DFT results

the aqueous cleavage of the Ge-Si bond of GeH(GeH3)2-SiH3 (a cluster model of SiGe) by HF2⁻, 3 further explicit waters, etchant at 1 mol/L, direct path with no adduct
functional: r2SCAN-D4/SMD//B3LYP-D4
remark: this method missed its lab check; the change with temperature is unreliable; ωB97M-V's barriers for Ge and SiGe are far above those from measured etch rates
log10 of the Eyring rate per bond in s⁻¹ (80 °C, 1 mol/L of etchant): -15.2

aqueous Si–F bond cleavage in Si(OH)3-F by H2O with the assistance of NH3, associative attack at 1 molar etchant, with 3 more water molecules included explicitly
functional: LC-ωPBE-D3(BJ)/SMD//B3LYP-D4
remark: this method missed its lab check; the change with temperature is unreliable
log10 of the Eyring rate per bond in s⁻¹ (80 °C, 1 mol/L of etchant): 5.3

aqueous Ge-Si scission with OH⁻ as the etching species (Ge(SiH3)F2-SiH3 cluster for SiGe), associative attack at 1 molar etchant, with 3 more water molecules included explicitly
functional: PBE0-D3(BJ)/SMD//B3LYP-D4
remark: this method missed its lab check; the change with temperature is unreliable; ωB97M-V's barriers for Ge and SiGe are far above those from measured etch rates
log10 of the Eyring rate per bond in s⁻¹ (80 °C, 1 mol/L of etchant): -3.1

aqueous cleavage of the Si-O bond of Si(OH)3-OH by HO2⁻ (keeping its O-O bond), associative attack at 1 molar etchant, with 3 more water molecules included explicitly
functional: r2SCAN-D4/SMD//B3LYP-D4
remark: this method missed its lab check; the change with temperature is unreliable
log10 of the Eyring rate per bond in s⁻¹ (80 °C, 1 mol/L of etchant): 4.6

the aqueous cleavage of the Si-Cl bond of SiCl2(OH)-Cl by water, 3 further explicit waters, in pure water, associative path
functional: ωB97M-V/C-PCM//B3LYP-D4
remark: this method missed its lab check; the change with temperature is unreliable
log10 of the Eyring rate per bond in s⁻¹ (80 °C, in pure water): 6.4
log10 of the Eyring rate per bond in s⁻¹ (160 °C, in pure water): 6.2

aqueous Si-N scission with HF2⁻ as the etching species (Si(OH)3-NHCH3 cluster for SiCN), associative attack at 1 molar etchant, with 3 more water molecules included explicitly
functional: r2SCAN-D4/SMD//B3LYP-D4
remark: this method missed its lab check; the change with temperature is unreliable; ωB97M-V's Si-N barriers are far below those from measured etch rates
log10 of the Eyring rate per bond in s⁻¹ (80 °C, 1 mol/L of etchant): 9.0

OH⁻-induced splitting of the Zr–O bond in a water-solvated zirconium silicate cluster (Zr(OH)3-OSi(OH)3), microsolvated by 3 additional H2O, c(etchant) = 1 mol/L, bond hydrolysis
functional: PBE0-D3(BJ)/SMD//B3LYP-D4
remark: this method missed its lab check; the change with temperature is unreliable; the metal has fewer neighbors than in many solids, so may react far more easily than its film; the metal may hold too few waters; ωB97M-V's barriers on metals are below measured ones; forms with a further bridge, which can be much lower, were left out
log10 of the Eyring rate per bond in s⁻¹ (80 °C, 1 mol/L of etchant): 6.8

the aqueous cleavage of the Ge-Si bond of GeH(GeH3)(SiH3)-SiH3 (a cluster model of SiGe) by OH⁻, 3 further explicit waters, etchant at 1 mol/L, direct path with no adduct
functional: LC-ωPBE-D3(BJ)/SMD//B3LYP-D4
remark: this method missed its lab check; the change with temperature is unreliable; ωB97M-V's barriers for Ge and SiGe are far above those from measured etch rates
log10 of the Eyring rate per bond in s⁻¹ (80 °C, 1 mol/L of etchant): -9.7

HF2⁻-mediated Si–N bond breaking in the Si(NHSiH3)2(NH2)-NH2 cluster model of silicon nitride in water, associative attack at 1 molar etchant, with 3 more water molecules included explicitly
functional: PBE0-D3(BJ)/SMD//B3LYP-D4
remark: this method missed its lab check; the change with temperature is unreliable; ωB97M-V's Si-N barriers are far below those from measured etch rates
log10 of the Eyring rate per bond in s⁻¹ (80 °C, 1 mol/L of etchant): 5.6

the aqueous cleavage of the Si-N bond of Si(NH2)3-NHSiH3 (a cluster model of silicon nitride) by H3PO4 with H3O⁺, 3 further explicit waters, etchant at 1 mol/L, its parts already together, associative path
functional: r2SCAN-D4/SMD//B3LYP-D4
remark: this method missed its lab check; the change with temperature is unreliable; probably overstates the barrier, as another protonated group would leave first; ωB97M-V's Si-N barriers are far below those from measured etch rates
log10 of the Eyring rate per bond in s⁻¹ (80 °C, 1 mol/L of preassociated etchant): 7.0
log10 of the Eyring rate per bond in s⁻¹ (160 °C, 1 mol/L of preassociated etchant): 8.2

aqueous Ti(OH)3-OTi(OH)3 + H3PO4 reaction (Ti–O cleavage, TiO2 cluster model), with 3 extra explicit water molecules and 1 M etchant, route where the new group first attaches to the metal
functional: PBE0-D3(BJ)/SMD//B3LYP-D4
remark: this method missed its lab check; the change with temperature is unreliable; rough, as its top isn't a saddle; B3LYP-D4 and ωB97M-V disagree, so the saddle may be misplaced; the metal has fewer neighbors than in many solids, so may react far more easily than its film; the metal may hold too few waters; ωB97M-V's barriers on metals are below measured ones; forms with a further bridge, which can be much lower, were left out
log10 of the Eyring rate per bond in s⁻¹ (80 °C, 1 mol/L of etchant): 7.6
log10 of the Eyring rate per bond in s⁻¹ (160 °C, 1 mol/L of etchant): 8.4

Ge(SiH3)2F-H + H2O (aqueous Ge-H cleavage, SiGe cluster model), associative pathway in pure water, 3 extra explicit H2O
functional: r2SCAN-D4/SMD//B3LYP-D4
remark: this method missed its lab check; the change with temperature is unreliable; ωB97M-V's barriers for Ge and SiGe are far above those from measured etch rates
log10 of the Eyring rate per bond in s⁻¹ (80 °C, in pure water): -4.6
log10 of the Eyring rate per bond in s⁻¹ (160 °C, in pure water): -2.9